initially bare Ge(100), with buckled dimers (p(2×2)), after adsorbing 12.5 O per nm², removal of one surface atom as Ge(g), 1.28 nm² cell by RPBE//r2SCAN+rVV10 (remark: not checked against measurements; a rebuilt layer, which a real surface needn't reach; an upper bound) → removal energy (at the easiest site found, with any ligands taken from the surface) 4.77 eV
clean Al(100) surface after uptake of 18.9 O atoms/nm², removal of one surface atom as Al(g), cell area 1.27 nm² by rev-vdW-DF2//r2SCAN+rVV10 (remark: not checked against measurements; a rebuilt layer, which a real surface needn't reach; an upper bound) → removal energy (at the easiest site found, with any ligands taken from the surface) 3.95 eV